Calculations on a (210)-oriented surface of Mo3Si (trimolybdenum silicide) (space group No. 223) (outer planes as cut: Si/Mo/Mo4Si/Mo at depths of 0.0/0.5/1.1/1.6 Å) with RPBE//rev-vdW-DF2 (remark: not checked against measurements) yield an E_surf (at mid-range chemical potentials) of 2.31 J/m².
Calculations on an In atom (bonded to 5 O and 1 H; to 6 O without the defect; 2.00 Å from the defect) at an O vacancy holding one H (charge +1; as H on metal; the missing O was bonded to 2 In and 2 Zn; nearest metals In at 2.0 Å, Zn at 2.2 Å, In at 2.3 Å, Zn at 2.6 Å and In at 3.4 Å) in amorphous indium gallium zinc oxide with an atomic ratio of In:Ga:Zn = 4:2:3 with r2SCAN meta-GGA (remark: not checked against measurements; a learned potential made the glass; without the cell's charged background, about 0.2 eV higher per unit of positive charge; with the core hole its sign may differ) yield an In 1s binding energy shift in the initial-state approximation, relative to the In mean in the pristine film of 0.50 eV and an initial-state indium 1s core-electron binding energy minus that of the same atom without the defect of 0.36 eV.
Calculations on Co(cyclo[CCHCHCHCH]) adsorbed on Si-terminated CoSi2(111) with rev-vdW-DF2 yield a shortest adsorbate-to-substrate Co–Si bond distance of 2.38 angstrom, a shortest bond between an Co atom of the adsorbate and an Co atom of the surface of 2.66 angstrom, a shortest adsorbate-to-substrate C–Si bond distance of 1.90 angstrom, a d_max(Co-C) within the adsorbate of 2.13 angstrom and a maximum C-C bond length within the adsorbate of 1.45 angstrom.
Calculations on the gas-phase reaction HfI4 + Si(NH2)(OSiH3)3 → Hf(NHSi(OSiH3)3)I3 + HI (second reactant: a molecular model of an amino group on oxide; surface modeled: silicon oxynitride) with transition-state theory with Eckart tunneling on r2SCAN-D4//ωB97X-D3(BJ) (remark: not checked against measurements; the pair has a much lower bound form, so the molecule may stay on the site instead; another of the model's groups binds in the highest saddle, which may lie too low) yield a log10 k at 100 °C (high-pressure limit, k in cm³ molecule⁻¹ s⁻¹) of -22.0, a log10 k at 200 °C (high-pressure limit, k in cm³ molecule⁻¹ s⁻¹) of -21.0, a log10 k at 300 °C (high-pressure limit, k in cm³ molecule⁻¹ s⁻¹) of -20.3 and a log10 k at 400 °C (high-pressure limit, k in cm³ molecule⁻¹ s⁻¹) of -19.8.
Calculations on the aqueous half-reaction [MoCl(OH)3(H2O)2] + H⁺ + e⁻ ⇌ [MoCl(OH)2(H2O)3] with ωB97M-V/SMD//B3LYP-D4 with 12 explicit outer waters (remark: the method's mean absolute error on like measurements is 0.19 V) yield a standard reduction potential on the SHE scale of 0.01 V.
With DD-r2SCAN, we obtain for a platinum–sodium defect pair (Pt_{Si}–Na_{i}) in diamond cubic silicon (space group No. 227) (spin state with total moment 1 μB for defect charge 0 and 0 μB for defect charge -1) (remark: the spin is unsure) a (0/−1) defect level above the top of the valence band of 0.90 eV and a (0/−1) defect level below the bottom of the conduction band of 0.25 eV.
With transition-state theory on rev-vdW-DF2//r2SCAN+rVV10, we obtain for benzotriazole adsorbed on bare TiN(100) (1.16 nm² cell, gas at 10 Pa) (remark: not checked against measurements) a log10 θ_mol,eq (fractional, non-reactive) at 250 °C of -1.8.
With rev-vdW-DF2//r2SCAN+rVV10, we obtain for the etch step (*O)SiF3 + CF2(g) → SiF3-CF2-*O (CF2 inserting into the Si-O back bond; once the site has reacted with 2 HF) on hydroxylated α-cristobalite SiO2(101) (4.9 OH/nm², single silanols) (periodic slab with a lateral area of 1.63 nm²) (remark: r2SCAN+rVV10 missed its lab check on barriers) an E_a (from the adsorbed state) of 0.70 eV, a transition-state energy minus the sum of the isolated reactant energies of 0.36 eV and a reverse activation barrier of 1.21 eV.
With r2SCAN + Boltzmann transport with electron-phonon scattering, we obtain for MnP-type NiSi (space group Pnma) (axes b < a < c) (remark: this method missed its lab check) an a-axis phonon-limited resistivity at 295 K of 8.66 μΩ-cm, an electrical resistivity due to phonon scattering at 295 K, current along b of 9.55 μΩ-cm, a ρ_c(295 K), phonon-limited of 9.25 μΩ-cm, a phonon-limited ρ (295 K, from direction-averaged σ) of 9.14 μΩ-cm and an electron mean free path at 295 K, ρλ/ρ_ph of 13.9 nm.
Calculations on the reaction Mo(NtBu)2(NMe2)2 → Mo(NtBu)(NMe2)2* + NtBu* (Mo(NtBu)2(NMe2)2 = bis(tert-butylimido)bis(dimethylamido)molybdenum) at a full inhibitor layer of 3-hexyne (bound by hexyne → C6H9* + ½ H2; 3.4 per nm²), less one molecule per cell, on clean tungsten (110) surface (surface cell area 1.48 nm², p = 10 Pa) with transition-state theory on optB88-vdW//r2SCAN+rVV10 (remark: not checked against measurements; from a constrained structure, not a true saddle; the final products' energy is unknown; with estimated vibrations) yield a log10 of the site-normalized net reaction rate in s⁻¹ at 150 °C, with competing channels neglected of -51.4, a log10 of the site-normalized net reaction rate in s⁻¹ at 250 °C, with competing channels neglected of -42.8 and a log10 of the site-normalized net reaction rate in s⁻¹ at 350 °C, with competing channels neglected of -37.0.
With r2SCAN + one-dimensional multiphonon theory with HSE06 coupling, we obtain for an interstitial oxygen atom in α-gallium nitride (spin state with total moment 1 μB for defect charge +1 and 0 μB for defect charge 0) (remark: the same atoms are lower as another defect; from an extrapolated curve; such values missed their lab check badly, and real capture can be far faster) a direct MPE hole capture cross section at 300 K (initial charge 0) of 5.2e-16 cm².
With r2SCAN+rVV10, we obtain for the reaction HfCpCl3 → Hf(C5H5)Cl2* + Cl* (HfCpCl3 = trichloro(cyclopentadienyl)hafnium) on a-Ta2O5 (4.7 OH/nm²) (lateral cell area: 1.27 nm²) (remark: not checked against measurements; one patch of a glass that a learned potential made; the slab has a lower form) a reaction energy to the adsorbed products, relative to the separated reactants of -1.68 eV.
Calculations on Mo(CO)6 adsorbed on a full inhibitor layer of CF3COOH (bound by CF3COOH + NH2* → C2O2F3* + NH3; 3.4 per nm²) on a-Si3N4 slab terminated by NH2 (4.3 nm⁻²) and NH (4.3 nm⁻²) (lateral cell area: 1.16 nm²) with transition-state theory on r2SCAN+rVV10 (remark: not checked against measurements; one patch of a glass that a learned potential made; the slab has a lower form; with estimated vibrations) yield an Arrhenius desorption activation energy of the intact molecule at 250 °C of 0.58 eV, a log10 of the attempt frequency for molecular desorption in s⁻¹ at 250 °C of 16.4, a log10[k_des,mol (s⁻¹)] at 150 °C of 9.5, a log10[k_des,mol (s⁻¹)] at 250 °C of 10.8 and a log10[k_des,mol (s⁻¹)] at 350 °C of 11.7.
Calculations on beryllium on the tungsten site in tungstenite (tungsten disulfide) (space group No. 194) (each chemical potential set to the energy per atom of the pure element) with r2SCAN+rVV10 with HSE06 band edges (remark: a lower state may be missing; not checked against measurements) yield a formation energy with the Fermi level at midgap of 4.15 eV and a preferred defect charge q with the electron chemical potential at mid-gap of -1 e.
Calculations on the intrinsic stacking fault on (111) in a random diamond-cubic Ge0.917Sn0.083 alloy (without segregation) with HSE06 on r2SCAN geometries (remark: the same calculation in r2SCAN missed its lab check; the cell has little or no gap) yield a stacking fault energy of 64.2 mJ/m².
Calculations on a fluorine–hydrogen defect pair (F_{i}–H_{i}) in m-hafnia (charge -1, spin 1/2, about C1 symmetry, nucleus: Hf with 7 O at 2.04 to 2.25 Å, 5.67 Å from the atom with the most spin) with r2SCAN on HSE06 geometries (remark: this charge is never the stable one) yield a N↑ − N↓ in the atom's Voronoi cell of 0.009 electrons.